First-principles data

| formula | symmetry | case | method | result |
|---|---|---|---|---|
| TiWNi₂Si₂ (010) | P2₁/m | 7.2 Å thin film | GAM | density of states within about 0.2 eV of the Fermi level 0.881 states/eV per atom |
| La₂OSe₂ (110) | Cmc2₁ | 8.0 Å thin film | HISS | theoretical smallest direct gap 3.381 eV |